Formula & Symmetry & System & Functional & Remark & Result \\
\hline
cuprite (Cu₂O) & - & phosphorus dopant on a copper site & r2SCAN meta-GGA & - & Q_Bader(P), q = +2 1.57 e; Q_Bader(P), q = +1 1.39 e; Q_Bader(P), q = -1 0.69 e; Q_Bader(P), q = -2 0.64 e \\
monoclinic As₂Te₃ & - & zinc at an interstitial site & DD-RSH-CAM & a lower state may be missing; spin-orbit coupling matters here, and is left out; this method missed its lab check & E(+2/0) - E_VBM 0.31 eV; E_CBM - E(+2/0) 0.30 eV \\
Si(001)(2×1)-H & - & band of the bend of SiH bonded to B and two Si (mixed with the rock of BH2 bonded to two Si; the higher in wavenumber of 2 such; one mode per cell) at the reacting site after the step BH3(g) + H* → BH2* + H2(g) (at a surface Si atom), in-plane cell area of 2.4 nm² & r2SCAN+rVV10 & not checked against measurements; this method's intensities are noisy on Si and Ge, and weak ones by twofold or more; the product may have lower forms & integrated IR absorption intensity per cell, polarised along the surface normal 0.0 km/mol \\
a-InGaZnO₄ obtained at a quenching rate of 3 K ps⁻¹ & - & O atom (bonded to 2 In and 1 Ga; 2.75 Å from the defect) at interstitial H (charge +1; as a hydroxyl; nearest metals Zn at 2.4 Å, Zn at 2.4 Å, In at 2.5 Å, Ga at 2.6 Å and Ga at 2.9 Å) & HSE06 on r2SCAN geometries & such values missed their lab check; a learned potential made the glass; includes a lasting rearrangement of the glass & ¹⁷O quadrupolar coupling constant C_Q 5.12 MHz \\
tetragonal (P4mm) PbZr₀.₅Ti₀.₅O₃(001) sandwiched between VO₂-terminated SrVO₃(001) electrodes under short-circuit conditions & - & 17 cation planes thick, ending in PbO, ordered alloy, cubic perovskite SrVO3 strained to fit the film, abrupt single-domain model & PBEsol on r2SCAN+rVV10 geometries & not checked against measurements; sensitive to spin; a band edge is near the Fermi level in r2SCAN+rVV10, so carriers may spill into the film & out-of-plane internal field E_int in the film (positive if parallel to the polarization) -3.2 MV/cm \\
monoclinic (P21/c) Hf0.5Zr0.5O2 with Al on 6.25% of the cation sites, Si on 3.12% of the cation sites and compensating vacancies on 1.56% of the O sites & - & stress-free, one quasi-random Zr15Hf14Al2SiO63 cell & r2SCAN meta-GGA & not checked against measurements & shortest cell edge in the pseudocubic setting 5.123 Å; pseudocubic lattice parameter bpc, with apc ≤ bpc ≤ cpc 5.134 Å; longest pseudocubic axis 5.337 Å \\
β-Si₃N₄(0001) with 6.0 OH/nm² and 6.0 NH/nm² & - & HfCl4 adsorbed, A = 1.50 nm² per cell & HSE06-D3(BJ)//r2SCAN+rVV10 & not checked against measurements; includes a surface proton's move; the slab has a lower form & molecular adsorption energy (negative if bound) -1.66 eV \\
CN* -> C* + N* on Al-terminated Al₃Ti(110) & - & - & RPBE//rev-vdW-DF2 & not checked against measurements & reaction energy at infinite separation of the adsorbed species -0.23 eV \\
reaction Ru(cymene)(chd)* + O* → Ru(cyclo[C(C(CH3)2)CHCHC(CH3)CHCH])(chd)* + OH* on Ru(10-11) & - & chd: 1,3-cyclohexadiene, cymene: p-cymene & r2SCAN+rVV10//rev-vdW-DF2 & the same calculation in rev-vdW-DF2 missed its lab check & barrier height from the separately adsorbed reactants 1.41 eV \\
amorphous InZnO_x (In/Zn = 5/1) & - & O atom (bonded to 4 In; 3.95 Å from the defect) at interstitial H (charge -1; as a hydroxyl; nearest metals In at 2.4 Å, In at 2.7 Å, In at 2.7 Å, In at 2.7 Å and In at 2.8 Å) & HSE06 on r2SCAN geometries & such values missed their lab check; a learned potential made the glass; it may ionize in a larger cell; metals trap two of the electrons, and in HSE06 such forms are almost never as stable as charge +1 & ¹⁷O quadrupolar coupling constant C_Q -1.67 MHz \\
wurtzite-structure Al₀.₇₅Sc₀.₂₅N with 33.3% of its cation sites occupied by Ga & - & unstressed, disorder represented by a single Al₂₀Ga₁₆Sc₁₂N₄₈ quasirandom cell & DFT (PBEsol) & the same calculation in r2SCAN+rVV10 missed its lab check & ε∞ perpendicular to c 5.60; ε∞,∥ 5.83 \\
isolated slab with 6 metal-atom layers built from bulk P42/nmc HfO₂ in the (110) orientation & - & planes indexed in a 3.6 × 3.6 × 5.2 Å lattice, strained by -3% along both in-plane axes, bare surfaces & r2SCAN on r2SCAN+rVV10 geometries & not checked against measurements & energy of the equally strained parent crystal relative to the unstrained bulk monoclinic (P21/c) phase 262.6 meV per cation \\
antiparallel bilayer HfSe₂ with AbC AcB stacking & - & compressed along the stacking direction at 4 GPa, stacking written bottom first, anions in caps & rev-vdW-DF2 with spin-orbit coupling & not checked against measurements & V_top − V_bottom (mean electrostatic potential at each layer's atoms) 82.4 mV \\
wurtzite-structure Ga₀.₇₅Sc₀.₂₅N with 2.08% of its cation sites occupied by Gd & - & zero stress, single Ga₃₅Sc₁₂GdN₄₈ SQS, homogeneous polarization switching via the nonpolar h-BN-like phase & r2SCAN meta-GGA & not checked against measurements & ΔEsw (switching barrier) 271.9 meV per formula unit; relative energy of the reversed state (initial state = 0, dopants not redistributed) 5.0 meV per formula unit \\
Ta in place of one Si atom 4.5 Å below the Si-terminated hexagonal MoSi2(10-11) surface & - & - & BEEF-vdW on rescaled rev-vdW-DF2 geometries & the same calculation in rev-vdW-DF2 missed its lab check on pure metals & substitutional energy of Ta at the Si site (μ_Ta and μ_Si from the pure solids) 1.74 eV \\
AlN(0001) surface terminated by NH₂ on three quarters of the top Al and by NH₃ on the remaining quarter & - & reaction N-H* + butanal → N-(butanal·H)*, at a gas pressure of 10 Pa, in a 1.00 nm² simulation cell & transition-state theory on HSE06-D3(BJ)//r2SCAN+rVV10 & r2SCAN+rVV10 missed its lab check on sticking probabilities; a lower, reacted state exists; the polar slab has an unscreened field & Arrhenius Ea of the reaction from the adsorbed state at 250 °C 0.73 eV; base-10 logarithm of the unimolecular rate constant from the adsorbed state in s⁻¹ at 250 °C 3.6; log10 of the reverse rate constant in s⁻¹ at 250 °C 10.6; log10(forward TOF / s⁻¹) at 250 °C, without the back reaction -5.0 \\
2×1 reconstruction of the clean Si(001) surface & - & reaction Ge2H6(g) → Ge2H5* + H* (dissociative adsorption; Ge2H5 goes to the Ge atom and H to the Si atom) at the two atoms of one dimer (bare Si and bare Ge), A = 2.36 nm² per surface cell & rev-vdW-DF2//r2SCAN+rVV10 & not checked against measurements & adsorption energy before reaction (negative if bound) -0.72 eV; reaction energy with the separated reactants as the zero of energy, to the product -2.19 eV \\
wurtzite AlN with Zn on 16.7% of the cation sites and V on 8.33% of the cation sites & - & stress-free, one quasi-random Al36Zn8V4N48 cell, single domain & r2SCAN+rVV10 & the gap is narrow, which makes responses unsure & clamped-ion contribution to the piezoelectric constant e33 -0.65 C m⁻²; relaxed-ion minus clamped-ion piezoelectric constant e33 2.03 C m⁻²; elastic constant C33 without internal-strain relaxation 453 GPa \\
a-SiO₂ (4.1 OH/nm²) & - & surface O atom (bonded to Si, and to In of the adsorbate; 1.6 Å below the adsorbate-free surface's top heavy atom) beside the adsorbed product of the step O-H* + (O)2InMe* → (O)3In* + CH4 (earlier: InMe3 binds at O-H and loses Me as CH4, then the grafted group loses Me as CH4 to another O-H), coverage = 0.69/nm2 & HSE06 ΔSCF on r2SCAN+rVV10 geometries & its lab check passed, but had no case like this; one small patch, and a learned potential made the glass; the surface is metastable, as it has a lower form; the product may have lower forms & EB(O 1s) (adsorbate-free surface E_vac = 0, calibrated to one experimental line) 536.70 eV; O 1s core-level shift with respect to the substrate line -1.47 eV \\
Cu adatom on the (311) surface of fcc Cu & - & without surface reconstruction & PBEsol + transition-state theory with r2SCAN vibrations & the same calculation in r2SCAN missed its lab check & log10 of the defect diffusion coefficient in cm²/s at 300 °C perpendicular to [0-11] -9.5; lg(δD_s) for surface mass transport across [0-11] (δD_s in cm³/s, 100 °C) -25.4; lg(δD_s) for surface mass transport across [0-11] (δD_s in cm³/s, 300 °C) -19.5; lg(δD_s) for surface mass transport across [0-11] (δD_s in cm³/s, 400 °C) -17.9 \\
Al & Fm-3m & freestanding 1.15 nm (111) film, slab of 5 atomic layers, ordered H adlayer (7.3 atoms/nm²) on the top surface & r2SCAN meta-GGA & the adsorbed layer is unstable against desorbing as molecules & N(EF) per atom of the conductor 0.404 states/(eV atom) \\
W(110) (clean) vs. a-SiO₂ (4.1 OH nm⁻²) & - & initial uptake of HfCl4 after the inhibitor (dimethylamino)trimethylsilane (100 Pa; a layer with a one-molecule gap in each cell wherever it stays), p_precursor = 10 Pa & transition-state theory on optB88-vdW//r2SCAN+rVV10 (no better than guessing on published processes) & r2SCAN+rVV10 missed its lab check on sticking probabilities; first steps on ideal surfaces, not a film's selectivity; one patch of a glass that a learned potential made; the slab has a lower form; this approach missed its lab check on selectivity; uptake on SiO2 may be too high; uptake on W(110) may be too high & log10 of the uptake selectivity for W(110) over SiO₂ (ratio of rates) at 150 °C 0.4; log10 of the uptake selectivity for W(110) over SiO₂ (ratio of rates) at 250 °C 1.0 \\
Hf(NEt2)4 adsorbed on bare Mo(110) & - & coverage 0.65 per nm², intact & r2SCAN+rVV10 & - & substrate deformation energy E_def,sub 0.40 eV; adsorbate distortion energy 2.35 eV; interaction energy of the deformed adsorbate and surface -5.84 eV; nonlocal dispersion contribution to the adsorption energy -1.86 eV \\
BO adsorbed on Si-terminated NbSi2(10-12) & - & - & rev-vdW-DF2 & - & d(B_ads–Nb_surf), shortest 2.22 Å; d(B_ads–Si_surf), shortest 2.26 Å; d(O_ads–Si_surf), shortest 1.84 Å; d(O_ads–Nb_surf), shortest 2.33 Å; boron–oxygen bond length in the adsorbate 1.37 Å \\